Simulation summary

Crystal  Symmetry  Case  Functional  Remark  Result
ordered In$_{0.2}$Al$_{0.8}$Sb  Imm2, no. 44  -  MGGAC  doubtful  electron effective mass 0.31 electron masses
ordered Ba$_{0.5}$Sr$_{0.5}$TlI$_3$  R3, no. 146  neutral iodine vacancy (VI) (site 1 of 2), relative to the pure elements, supercell of 30 atoms  PBEsol  -  formation energy 3.39 eV
Ag12InSn3  P4/mmm  -  LDA  -  density of states within about 0.4 eV of the Fermi level 0.325 states/eV per atom
Pb2SnHgTe4  P2/m  -  PBEsol  -  volume 31.2 Å³ per atom
WZnO$_4$  P2$_1$/c, no. 14  -  GAM  -  calculated smallest direct gap 1.178 eV
Ga$_2$InBAs$_4$  R3m, no. 160  (11$\bar{2}$0) facet, thickness t = 3.9 Å  HSE06  -  calculated smallest direct gap 2.324 eV
Ce3InC  R-3m  -  TM  -  largest spin moment on one atom 0.609 μB
FrK2NbO4  I-42m  (100) surface, 16.2 Å film  mBEEF  doubtful: it includes the strain energy of another functional's geometry  surface energy 0.38 J/m²